Simulation summary

1. BaTe₃ (P-42₁m), uniaxial ε_[100] = +2.4%, ε⊥ = 0: PET-OMat-S (machine-learned potential) (remark: without LO-TO splitting) ω_max(Γ) 137 1/cm
2. TaS2, sheet, +2% biaxial strain in its plane: DFT (PBEsol) (remark: without LO-TO splitting) ω_max(Γ) 363 1/cm
3. Ta₂W₃VC₆ (Cm): PET-OMat-S (machine-learned potential) (remark: without LO-TO splitting) ω_max(Γ) 652 1/cm
4. Rb₂PtF₆ (P-3m1), lattice fixed to that of K₂PtF₆: DFT (PBE) (remark: without LO-TO splitting) ω_max(Γ) 567 1/cm
5. ScBi2FeO6 (C2/m): PET-OMat-S (machine-learned potential) (remark: without LO-TO splitting) ω_max(Γ) 686 1/cm
6. CoNiCu (I4mm): EAM (force field) (remark: without LO-TO splitting) ω_max(Γ) 270 1/cm
7. ScPb₂NbO₆ (Amm2): MACE-MPA-0 (machine-learned potential) (remark: without LO-TO splitting) ω_max(Γ) 696 1/cm
8. NbTe2, sheet: revPBE (remark: without LO-TO splitting) ω_max(Γ) 261 1/cm